DFT results

## V_O + 2 F near the a-SiO2/a-InGaZnO4 interface, at a depth of 0.3 Å in amorphous SiO2 from interface 1
HISS results
remark: one site in one model; not checked against measurements
Eb relative to 2 free F atoms (positive if bound), at fixed charge q = +1: 8.23 eV
Eb relative to 2 free F atoms (positive if bound), at fixed charge q = 0: 10.04 eV
binding energy against dissociation into 2 free F atoms (positive = bound), at EF = EC of amorphous InGaZnO4: 10.04 eV

## V_O + 2 F near the a-Al2O3/a-InGaZnO4 interface, at a depth of 1.6 Å in amorphous InGaZnO4 from interface 2
HISS results
remark: one site in one model; not checked against measurements
Eb relative to 2 free F atoms (positive if bound), at fixed charge q = 0: 8.94 eV
binding energy against dissociation into 2 free F atoms (positive = bound), at EF = EC of amorphous InGaZnO4: 8.94 eV

## V_O + 2 F near the a-HfO2/a-In3GaZn2O8 interface, at a depth of 6.4 Å in amorphous In3GaZn2O8 from interface 1
HSE06 results
remark: one site in one model; a lower structure may be missing; not checked against measurements
E_bind(2 F) referenced to free atoms, positive for binding, at EF = EV of a-In3GaZn2O8: 2.69 eV
Eb relative to 2 free F atoms (positive if bound), EF at midgap of a-In3GaZn2O8: 4.96 eV
binding energy against dissociation into 2 free F atoms (positive = bound), at EF = EC of amorphous In3GaZn2O8: 7.22 eV

## V_O + 2 F near the a-Al2O3/a-In3GaZn2O8 interface, at a depth of 0.4 Å in amorphous Al2O3 from interface 2
HSE06 results
remark: one site in one model; a nearby site is lower; a lower state of another sort isn't counted; includes a wider rearrangement of the stack; a lower structure may be missing; not checked against measurements
E_bind(2 F) referenced to free atoms, positive for binding, at EF = EV of a-In3GaZn2O8: 5.04 eV
Eb relative to 2 free F atoms (positive if bound), EF at midgap of a-In3GaZn2O8: 7.30 eV
binding energy against dissociation into 2 free F atoms (positive = bound), at EF = EC of amorphous In3GaZn2O8: 9.56 eV

## V_O + 2 F near the a-Al2O3/a-InGaZn4O7 interface, at a depth of 0.4 Å in amorphous Al2O3 from interface 2
r2SCAN results
remark: one site in one model; a nearby site is lower; a lower state of another sort isn't counted; includes a wider rearrangement of the stack; an unsure charge correction; a lower structure may be missing; not checked against measurements
E_bind(2 F) referenced to free atoms, positive for binding, at EF = EV of a-InGaZn4O7: 7.12 eV
Eb relative to 2 free F atoms (positive if bound), EF at midgap of a-InGaZn4O7: 8.44 eV
binding energy against dissociation into 2 free F atoms (positive = bound), at EF = EC of amorphous InGaZn4O7: 9.76 eV

## oxygen vacancy complexed with 2 F in the vicinity of the interface of amorphous Al2O3 with bixbyite-type In2O3(001), depth into In2O3 (bixbyite) from interface 1: 4.7 Å
r2SCAN results
remark: one site in one model; not checked against measurements
Eb relative to 2 free F atoms (positive if bound), at fixed charge q = 0: 9.81 eV
binding energy (positive if bound) relative to 2 free F atoms (Fermi level at the VBM of bixbyite In2O3): 6.14 eV
binding energy (positive if bound) relative to 2 free F atoms (Fermi level at mid-gap of bixbyite In2O3): 7.80 eV
binding energy (positive if bound) relative to 2 free F atoms (Fermi level at the CBM of bixbyite In2O3): 9.47 eV

## an O vacancy with added 2 F near the interface of amorphous HfO2 on amorphous InGa3Zn2O8, 2.5 Å into the amorphous InGa3Zn2O8 from interface 1
HISS results
remark: one site in one model; includes a wider rearrangement of the stack; a lower structure may be missing; not checked against measurements
E_bind(2 F) referenced to free atoms, positive for binding, at EF = EV of a-InGa3Zn2O8: 2.20 eV
Eb relative to 2 free F atoms (positive if bound), EF at midgap of a-InGa3Zn2O8: 6.01 eV

## V_O + 2 F near the a-HfO2/a-In2O3 interface, at a depth of 6.5 Å in amorphous In2O3 from interface 1
HSE06 results
remark: one site in one model; a lower structure may be missing; not checked against measurements
E_bind(2 F) referenced to free atoms, positive for binding, at EF = EV of a-In2O3: 5.49 eV
Eb relative to 2 free F atoms (positive if bound), EF at midgap of a-In2O3: 6.52 eV
binding energy against dissociation into 2 free F atoms (positive = bound), at EF = EC of amorphous In2O3: 8.55 eV